Within HISS, vanadium substituting for silicon in quartz (SiO2) (space group P3221) (net spin 1 μB at charge 0 and 2 μB at charge -1) (remark: such barriers missed their lab check, and real ones can be far lower) is found to have a classical electron capture barrier at charge 0 from the configuration coordinate diagram of 1.00 eV and a Marcus barrier height for electron trapping at the defect with charge 0 of 0.96 eV. The Li_Hf defect in monoclinic HfO2 (net spin 3 μB at charge +2 and 2 μB at charge +1) was studied in r2SCAN (remark: the same atoms are lower as another defect; the spin is unsure; one charge would lose its carrier to a band; depends on the cell's size; the host also self-traps holes; such barriers missed their lab check, and real ones can be far lower), where its classical h⁺ capture barrier (CCD curve crossing, q_initial = +1) equals 0.20 eV.